Simulation summary

According to DD-PBE0 on HSE06 geometries, the complex formed by a Ge-for-Zr substitution and a Mg-for-Zr substitution (Ge_Zr–Mg_Zr) in m-ZrO2 (charge -1, spin 1/2, about C1 symmetry, nucleus: Zr with 7 O at 2.01 to 2.33 Å, 2.16 Å from the atom with the most spin) (remark: this charge is never the stable one; the isotropic part lacks core polarization) has a Zr-91 spin-dipolar hyperfine constant A_dip (A∥ = A_iso + 2A_dip) of -0.60 MHz.